## NiBe4Ge (F-43m)
r²SCAN results
r2SCAN resistivity of a square wire of width 8 nm at 300 K: 48.1 μΩ·cm

## LiRhGeO4 (Imma)
GW (G0W0@r2SCAN) results
theoretical band gap Eg: 3.58 eV

## K16Si7O12 (P-43n)
r2SCAN with independent particles and HSE06's gap, where absorption reaches 1 per μm results
optical absorption edge taken at α = 1 μm⁻¹: 3.59 eV

## Li3AgTe2 (P-4m2)
r2SCAN+rVV10 results
ρ: 4.59 g/cm3
signed distance to the hull of all other phases (positive above): 14 meV/atom

## ScGeS3 (R-3)
r2SCAN+rVV10 results
ρ: 3.27 g/cm3
signed distance to the hull of all other phases (positive above): 48 meV/atom
energy of cohesion: 4.74 eV atom⁻¹

## Tm4Ni2InGe4 (C2/m)
r2SCAN, with a core hole results
site-averaged nickel 2p3/2 XPS binding energy calculated with a core hole: 852.52 eV
ΔEB of Ni 2p3/2 (max − min over sites): 0.00 eV

## LaInH6 (R-3)
r2SCANh results
V/N: 10.6 Å3/atom

## CaVO2F3 (Cc)
r²SCAN results
V/N: 13.8 Å3/atom

## CdIn2S4 (P-3m1)
r²SCAN results
formation energy from the elements: -0.75 eV atom⁻¹

## SrPdGe3 (I4mm)
r²SCAN results
V/N: 20.7 Å3/atom

## MgSiS4 (C2/m)
r²SCAN results
net magnetization: 0.00 μB per atom

## GaTeF (Pnnm)
r2SCAN+rVV10 results
net magnetization: 0.00 μB per atom